Compound	Symmetry	System	Theory	Ionization energy [eV]
cadmium(II) chloride	#166	(0001) surface	r2SCAN+rVV10	8.32
brannerite-type zinc metavanadate	-	(201) surface	r2SCAN+rVV10	8.45
SrCCl	#12	(001) surface	r2SCAN+rVV10	6.79
ilmenite-type CuVO3	#148	(0001) surface	r2SCAN+rVV10	4.87
BaMg2P2	#164	(10-11) surface	r2SCAN+rVV10	3.79
beta-hafnium nitride bromide	-	(0001) surface	r2SCAN+D4	6.48
ZrSnSe3	#62	(001) surface	r2SCAN+rVV10	5.40
AlGeTaN4	#11	(001) surface	r2SCAN+rVV10	6.93
Lu2PoO2	#139	(001) surface	r2SCAN+rVV10	5.45
PoOBr2	#11	(001) surface	r2SCAN+rVV10	7.57
hexagonal antiperovskite Ba3SbN	-	(10-10) surface	r2SCAN+rVV10	3.26
HfNF	Pmmn	(001) surface	r2SCAN meta-GGA	5.55
Tl2ZrB6O12	R-3	(0001) surface	r2SCAN+rVV10	6.05
LiGaI2	#11	(001) surface	r2SCAN+rVV10	5.00
BOCl	#14	(100) surface	r2SCAN+D4	7.39
HZO	#2	(11-1) surface	r2SCAN meta-GGA	6.79